DD-PBE0 on HSE06 geometries run on alpha-quartz silicon(IV) oxide, (Mg_{Si}–N_{O}) defect complex, charge +1, spin 1, about C1 symmetry, nucleus: O with 1 Si at 1.57 Å and 1 Mg at 1.84 Å, 2.86 Å from the atom with the most spin finished: Fermi contact hyperfine coupling a_iso of ¹⁷O = -0.99 MHz, anisotropic ¹⁷O hyperfine coupling constant b (A∥ = a + 2b) = -1.23 MHz, C_Q(¹⁷O) = -2.58 MHz, local spin population from Voronoi analysis = 0.011 electrons
r2SCAN on HSE06 geometries run on corundum (aluminum(III) oxide), C_{O} center, charge +3, spin 1/2, about C1 symmetry, nucleus: O with 1 C at 1.41 Å and 3 Al at 1.89 to 2.19 Å, 1.41 Å from the atom with the most spin (remark: in a test radical the isotropic part was over 25% off the all-electron value) finished: Fermi contact hyperfine coupling a_iso of ¹⁷O = -16.9 MHz, anisotropic ¹⁷O hyperfine coupling constant b (A∥ = a + 2b) = -14.3 MHz
HSE run on m-hafnium(IV) oxide, Cr_{Hf} center, charge -2, spin 2, about C1 symmetry, nucleus: O with 3 Hf at 2.05 to 2.13 Å, 3.31 Å from the atom with the most spin finished: Fermi contact hyperfine coupling a_iso of ¹⁷O = -1.17 MHz, anisotropic ¹⁷O hyperfine coupling constant b (A∥ = a + 2b) = -0.52 MHz, local spin population from Voronoi analysis = 0.013 electrons, s-projected spin magnetization within the atom's PAW sphere = 0.001 electrons, PAW-sphere p spin population of the atom = 0.005 electrons